Formula & Space group & Case & Theory & Remark & Result \\
\hline
SrLu2O4 & Pnma & at 600 K & r2SCAN & - & median MFP of heat-carrying phonons 14 nm; median velocity of the phonons responsible for heat conduction 2.6 km s⁻¹; median relaxation time of heat-carrying phonons 5.1 ps \\
SrCuInTe$_3$ & P2$_1$/m & - & r2SCAN+rVV10 & - & In rms displacement from equilibrium along a, ⟨u_a²⟩^(1/2), at 298 K 0.134 Å; rms displacement u$_{rms}$ of In along [010] at T = 298 K 0.119 Å; rms thermal displacement of In atoms parallel to c at 298 K 0.124 Å; Te rms displacement from equilibrium along a, ⟨u_a²⟩^(1/2), at 298 K 0.118 Å; rms displacement u$_{rms}$ of Te along [010] at T = 298 K 0.110 Å; rms thermal displacement of Te atoms parallel to c at 298 K 0.108 Å \\
Sr$_3$BiRhO$_6$ & R$\bar{3}$c & - & r2SCAN & - & highest polar LO phonon frequency 560 cm-1 \\
CaFe2As2 & I4/mmm & - & r2SCAN & - & vib. free energy (50 K) 30 meV/atom; vib. free energy (100 K) 26 meV/atom; vib. free energy (200 K) 7 meV/atom; vib. free energy (298 K) -24 meV/atom; vib. free energy (600 K) -160 meV/atom; vib. free energy (1000 K) -400 meV/atom \\
GeSbS & Pnna & n-type conduction & r2SCAN+SOC & - & thermoelectric power (TEP) at 900 K with doping of 1e+18 per cubic centimetre -693 μV/K; thermoelectric power (TEP) at 900 K with doping of 1e+19 per cubic centimetre -495 μV/K; thermoelectric power (TEP) at 900 K with doping of 1e+20 per cubic centimetre -299 μV/K; thermoelectric power (TEP) at 900 K with doping of 1e+21 per cubic centimetre -115 μV/K \\
α-HfNBr & - & - & r2SCAN+rVV10 & - & Br rms displacement from equilibrium along a, ⟨u_a²⟩^(1/2), at 298 K 0.091 Å; rms displacement u$_{rms}$ of Br along [010] at T = 298 K 0.179 Å; rms thermal displacement of Br atoms parallel to c at 298 K 0.113 Å \\
Ni$_2$InTaO$_6$ & R3 & - & r2SCAN+U & - & V/N 11.1 Å^3/atom \\
SrCu$_4$As$_2$ & R$\bar{3}$m & p-type transport & r2SCAN+SOC & The undoped crystal's own electrons and holes change the coefficient by 10 μV/K or more up to 10²¹ per cm³ at 300 K, up to 10²¹ at 600 K and up to 10²¹ at 900 K, and the second set's often at heavier doping and lower temperature too. Those values, of which some even have their sign reversed, hang on the overlap, and on giving electrons and holes the same relaxation time. r2SCAN can close a real gap. HSE06 gives these bands no gap & thermoelectric power (TEP) at 600 K with doping of 1e+18 per cubic centimetre -19 μV/K; thermoelectric power (TEP) at 600 K with doping of 1e+19 per cubic centimetre -19 μV/K; thermoelectric power (TEP) at 600 K with doping of 1e+20 per cubic centimetre -19 μV/K; thermoelectric power (TEP) at 600 K with doping of 1e+21 per cubic centimetre -13 μV/K \\